{"formula": "MoSi2", "sg": "I4/mmm, no. 139", "case": "isolated 1.13 nm thick (110) slab, 5 atomic layers, with 5.6 Cl atoms/nm² adsorbed in an ordered layer on the top face", "xc": "RPBE on rescaled r2SCAN geometries", "remark": "not checked against measurements", "adsorption energy per Cl atom (against ½ Cl2, negative if bound, without zero-point energy) [eV]": -1.73}